Simulation summary

We ran HSE06-D3(BJ)//r2SCAN+rVV10 on the reaction O-HfCl3* + HCOOH → O-HfCl2(O2CH)* + HCl (co-reactant's ligand exchange; following O-H* + HfCl4 → O-HfCl3* + HCl; the grafted Hf is bonded to one O and one OH of the surface) on alpha-cristobalite SiO<sub>2</sub> (101) surface, single silanol coverage 4.9 /nm² (periodic surface cell, 1.63 nm²) (remark: r2SCAN+rVV10 missed its lab check on barriers; the saddle may be that of another motion) and found that its surface reaction barrier from the adsorbed reactant, E<sub>act</sub> is 0.94 eV, its transition-state energy relative to the separated reactants is -0.07 eV, its E<sub>a</sub>,rev (from adsorbed products) is 0.06 eV and its ΔE‡_overall, largest rise from any state to a subsequent one, desorption step included is 1.10 eV. When the etch step (*Si)Si(OH)3 + H2O(g) + H2O(g) → *SiH + H2O(g) + Si(OH)4(g) (H2O breaking the last Si-Si back bond, with a second H2O as the proton's relay; once the site has reacted with 2 H2O) on Si0.5Ge0.5(100)-(2×1), with one H on each dimer atom (at the Si that starts bonded to O at 1.63, O at 1.64, O at 1.65 and Si at 2.36 Å, whose 2.36 Å bond breaks, 1.22 nm² cell) is calculated with HSE06-D3(BJ)//r2SCAN+rVV10 with a ωB97M-V cluster correction (remark: r2SCAN+rVV10 missed its lab check on barriers; one random arrangement of the alloy), the E(TS) − E(adsorbed reactants) is 1.03 eV and the transition-state energy relative to the separated reactants is 0.12 eV. We ran RPBE//r2SCAN+rVV10 on the reaction GeH2* → GeH* + H* (decomposition of an adsorbed fragment; the group's H moves to a surface Si atom that is bonded to its site) bridging neighbouring atoms of two dimers in one row (Si and Si) on otherwise bare Si(001)-(2×1) (periodic surface cell, 2.36 nm²) (remark: r2SCAN+rVV10 missed its lab check on barriers; a state with two lone dangling bonds may have a lower, spin-polarized form) and found that its ΔE‡ is 0.57 eV and its activation energy of the reverse reaction is 0.83 eV. When the reaction (O)2Hf(NMe2)2* + H2O → (O)2Hf(NMe2)(OH)* + HNMe2 (co-reactant's ligand exchange; following O-H* + Hf(NMe2)4 → O-Hf(NMe2)3* + HNMe2 and then O-H* + O-Hf(NMe2)3* → (O)2Hf(NMe2)2* + HNMe2; the grafted Hf is bonded to four O of the surface) on hydroxylated monoclinic HfO<sub>2</sub>(-111) with 2.3 terminal and 2.3 bridging OH/nm² (periodic surface cell, 1.31 nm²) is calculated with ωB97M-V//r2SCAN+rVV10 (remark: r2SCAN+rVV10 missed its lab check on barriers; the barrier may be largely the molecule's release from another site), the surface reaction barrier from the adsorbed reactant, E<sub>act</sub> is 0.94 eV, the transition-state energy relative to the separated reactants is -0.60 eV, the E<sub>a</sub>,rev (from adsorbed products) is 1.19 eV and the ΔE‡_overall, largest rise from any state to a subsequent one, desorption step included is 1.30 eV.